Simulation summary

Formula  Space group  System  Theory  Remark  Result  measured
CoBiTe  Pmn2_1  -  mBEEF  -  volume 21.6 Å³ per atom  -
WGaS4  C2/m  -  r2SCAN meta-GGA  -  volume 19.3 Å³ per atom  -
Ag3AuInSn  P3m1  -  r2SCAN meta-GGA  -  resistivity times mean free path, ρλ (along c) 12.71 10⁻¹⁶ Ω m²  -
Sr2TeI2  P-3m1  +1% (0001) biaxial strain  vdW-DF-cx  -  theoretical band gap 2.97 eV  -
MoRhNi  P6_3/mmc  -  PET-OMat-S (machine-learned potential)  -  volume 13.5 Å³ per atom  -
WMoRu2  P4/mmm  -  DFT (PBEsol)  -  volume 14.5 Å³ per atom  -
AuAlTe2  I-42d  -  DFT (PBEsol)  doubtful: the gap is so narrow that the bands may be inverted  mean electron mass 0.03 electron masses  -
MoPtNi2  Pmm2  -  SevenNet-0 (machine-learned potential)  -  shear modulus (Hill average) 57.10 GPa; Young's modulus (Hill average) 158.1 GPa; energy relative to the I-4m2 structure 61.31 meV/atom; Poisson's ratio (Hill average) 0.384; longitudinal speed of sound in a polycrystal 4.843 km/s; transverse speed of sound in a polycrystal 2.101 km/s  -
MgHg2ZnTe4  P3m1  +1.12% shear strain between [11-20] and [0001]  RS-DDH  -  theoretical band gap 0.75 eV  -
CsKRb2Mg4P4  I4mm  ε_biax = +2% in the (100) plane, all other strains zero  GW (G0W0 from r2SCAN)  -  theoretical band gap 2.43 eV  -
Mo2VSi6  C222  -  DFT (PBEsol)  -  energy of formation -0.58 eV per atom  -
AuPd2Zn  I4/mmm  -  rev-vdW-DF2  -  theoretical band gap 0.00 eV  -
AgSbSe2  Pnma  on the lattice of AgSbS2  DD-r2SCANH  -  theoretical band gap 1.19 eV  unstrained AgSbSe2 (Fm-3m): band gap 0.58 eV (298 K)
ZrAuAl2  P4/mmm  -  optB88-vdW  -  density of states within about 0.2 eV of the Fermi level 0.418 states/eV per atom; mean Fermi velocity 5.752 10⁵ m/s  -
AlPOTe2Se  P1  -  r2SCAN meta-GGA  -  mean distance from Te to its 2 nearest neighbours 2.541 Å  -
CdGaAlSe3Te  P1  -  r2SCAN meta-GGA  -  volume 27.9 Å³ per atom  -
Lu3RhNi2  P4/mmm  at the lattice parameters of Sc3RhNi2  HSE06 hybrid DFT  -  theoretical band gap 0.00 eV  -
CaYAgS3  C2/m  -  r2SCAN meta-GGA  without LO-TO splitting  top optical phonon 323 cm⁻¹  -
Sc3Co  P63/mmc  on the lattice of Sc3Sn  HSE06 hybrid DFT  -  theoretical band gap 0.00 eV  -
Cs2NaInI4  P2/m  +2% (001) biaxial strain  r2SCAN meta-GGA  without LO-TO splitting  top optical phonon 102 cm⁻¹  -
cubic TiF3  -  -  SevenNet-l3i5 (machine-learned potential)  -  lowest optical phonon at the zone centre (negative if imaginary) 173.1 cm⁻¹  -
β-KrF2  P4_2/mnm  -  DD-PBE0  -  theoretical smallest direct gap 7.574 eV  -
Ca2SrO3  P-3m1  -  r2SCAN meta-GGA  -  volume 15.0 Å³ per atom  -
Sc2MoN4  Fddd  -  r2SCAN+SOC  -  mean electron mass 0.41 electron masses  -